{"formula": "LaMoN3", "sg": "Ama2", "xc": "HSE06", "volume [Å³ per atom]": 16.1}